Task: estimate the r2SCAN meta-GGA result for a (11-20)-oriented RbY2TlS4 surface (space group P-6m2, No. 187) (8.0 Å film).
Answer: CBM depth below vacuum 2.02 eV

Task: estimate the TASK result for a (100)-oriented AuAsO4 surface (space group I-4, No. 82) (6.0 Å film).
Answer: CBM depth below vacuum 5.77 eV